- substitutional C on an O site with added H near the amorphous SiO₂/amorphous InGaZnO₄ interface, 2.5 Å into the amorphous InGaZnO4 from interface 2: r²SCAN (remark: one site in one model; one charge is only metastable; the passivant doesn't stay bonded at the defect; includes a wider rearrangement of the stack; an unsure charge correction; its depth differs with its charge; the same calculation in HSE06 missed its lab check) +5/+4 CTL referenced to the VBM of amorphous InGaZnO₄ 2.54 eV
- O vacancy with 2 Al occupying the place of 2 neighboring Hf in the interfacial region of amorphous HfO₂ on amorphous InGaZnO₄, 5.7 Å into the amorphous HfO2 from interface 1: HISS (remark: one site in one model; the defect moves or rebonds away from this site; includes a wider rearrangement of the stack; involves a charge at which the stack's own anions bond to each other; the same calculation in HSE06 missed its lab check) +4/+3 CTL referenced to the VBM of amorphous InGaZnO₄ 1.92 eV
- substitutional C on an O site with added F near the amorphous Al₂O₃/amorphous InGaZnO₄ interface, 1.2 Å into the amorphous InGaZnO4 from interface 1: r²SCAN (remark: one site in one model; one charge is only metastable; the glass itself may hold the carrier; a nearby site is lower; a lower state of another sort isn't counted; includes a wider rearrangement of the stack; its depth differs with its charge; the same calculation in HSE06 missed its lab check) +3/-1 CTL referenced to the VBM of amorphous InGaZnO₄ 2.23 eV